Computed values

O_i in a-InGaZnO₄ (quench rate 270 K/ps) (at a site where it rests at charge 0 as a peroxide ion, with O bonded to Ga at 2.10 Å, In at 2.19 Å, Ga at 2.28 Å, and O bonded to In at 2.22 Å, In at 2.24 Å) was studied in HSE06 (relaxed in HSE06) (remark: a learned potential made the glass; not checked against measurements, and a related check on crystals missed; one site in one model; includes a lasting rearrangement of the glass), where its effective correlation energy U equals -0.35 eV.

Within DFT-r2SCAN, N_O in amorphous In-Ga-Zn-O (In:Ga:Zn = 3:2:1) (O site with bonds of 1.88 Å to Ga, 1.98 Å to Zn, and 2.36 and 2.58 Å to In before substitution) (remark: a learned potential made the glass; not checked against measurements, and a related check on crystals missed; a single hole may be bound too weakly; one site in one model) is found to have an effective correlation energy U of -0.01 eV.